With HSE06, we obtain for Hg₂Cd₂Mg₂TeS₅ [C2] ([010] axis strained uniaxially by +1.5%) a maximum first-shell bond length around cadmium of 2.579 Å and an average transverse strain of -0.599 %.
With r2SCAN, we obtain for ordered RhCd₀.₅Hg₁.₅ [Cmmm] a maximum first-shell bond length around cadmium of 3.011 Å.
With HSE06, we obtain for CdZnSeTe [I212121] (at 2 GPa) a maximum first-shell bond length around cadmium of 2.768 Å and a relative change in volume ΔV/V0 of -3.701 %.
With HSE06, we obtain for ZnCd₅SeS₃Te₂ [Cm] (-1% equibiaxial strain in (010)) a maximum first-shell bond length around cadmium of 2.825 Å and a (010) out-of-plane strain of 1.003 %.
Calculations on ordered Zn₁.₅Cd₀.₅OS [C2] (+2% equibiaxial strain in (001)) with r2SCAN yield a maximum first-shell bond length around cadmium of 2.516 Å and a (001) out-of-plane strain of -2.400 %.
With HSE06, we obtain for CdSr₂AsSb [Cmc2₁] (+0.5% equibiaxial strain in (010)) a maximum first-shell bond length around cadmium of 3.010 Å and a (010) out-of-plane strain of -0.361 %.
Calculations on Pt6CdAg3 [Pm] (+0.75% biaxial strain in the (010) plane) with r2SCAN yield a maximum first-shell bond length around cadmium of 2.901 Å and a (010) out-of-plane strain of -0.628 %.
Calculations on CdBe3S3Se [Pmm2] (+3% uniaxial strain along [100]) with HSE06 yield a maximum first-shell bond length around cadmium of 2.509 Å and an average transverse strain of -0.675 %.
Calculations on Cd₂CaCs₂Se₄ [C2/m] (-3% equibiaxial strain in (010)) with r2SCAN yield a maximum first-shell bond length around cadmium of 2.757 Å and a (010) out-of-plane strain of 2.064 %.
Calculations on Cd₂MgS₂Se [Imm2] (at 2 GPa) with HSE06 yield a maximum first-shell bond length around cadmium of 2.611 Å and a relative change in volume ΔV/V0 of -3.285 %.
With HSE06, we obtain for Cd₃S₂Se [Immm] (at 1.5 GPa) a maximum first-shell bond length around cadmium of 2.812 Å and a relative change in volume ΔV/V0 of -1.869 %.
With r2SCAN, we obtain for CdBeSe₂ [Cm] (at 1 GPa) a maximum first-shell bond length around cadmium of 2.630 Å and a relative change in volume ΔV/V0 of -1.539 %.
Calculations on Cd₃Be₂STe₄ [Imm2] (at 4 GPa) with r2SCAN yield a maximum first-shell bond length around cadmium of 2.792 Å and a relative change in volume ΔV/V0 of -6.803 %.
With r2SCAN, we obtain for ordered Cd₀.₄Hg₀.₆S₀.₂Te₀.₈ [Cm] ([010] axis strained uniaxially by -2.4%) a maximum first-shell bond length around cadmium of 2.858 Å and an average transverse strain of 0.814 %.
With r2SCAN, we obtain for CdSnSiO5 [C2/c] (-1.6% uniaxial strain along [001]) a maximum first-shell bond length around cadmium of 2.455 Å and an average transverse strain of 0.195 %.
Calculations on Mg3CdO4 [Cmmm] (at 5 GPa) with r2SCAN yield a maximum first-shell bond length around cadmium of 2.262 Å and a relative change in volume ΔV/V0 of -2.861 %.
Calculations on Sn₃CdO₄ [Amm2] (+2% equibiaxial strain in (001)) with r²SCAN+D3(BJ) yield a maximum first-shell bond length around cadmium of 2.269 Å and a (001) out-of-plane strain of -0.919 %.
Calculations on Sr2CdO3 [Imm2] with PBEsol yield a maximum first-shell bond length around cadmium of 2.522 Å.
Calculations on CdLiNaO₂ [C2/m] (+0.75% equibiaxial strain in (001)) with HSE06 yield a maximum first-shell bond length around cadmium of 2.156 Å and a (001) out-of-plane strain of -0.602 %.
With HSE06, we obtain for ordered CdSiP₀.₅Sb₀.₅As [C2] ([010] axis strained uniaxially by +2%) a maximum first-shell bond length around cadmium of 2.810 Å and an average transverse strain of -0.669 %.
Calculations on Cd₃PbS₄ [Cm] (+3% equibiaxial strain in (100)) with HSE06 yield a maximum first-shell bond length around cadmium of 2.650 Å.
With r2SCAN, we obtain for CdSiPBi [I2₁2₁2₁] a maximum first-shell bond length around cadmium of 2.849 Å.
Calculations on PbCdSn2Se4 [P2/m] (+0.8% biaxial strain in the (001) plane) with r2SCAN yield a maximum first-shell bond length around cadmium of 2.935 Å and a (001) out-of-plane strain of -0.858 %.
Calculations on CsAuCdSe2 [Cmme] (-1.5% biaxial strain in the (001) plane) with r2SCAN yield a maximum first-shell bond length around cadmium of 2.698 Å and a (001) out-of-plane strain of 1.603 %.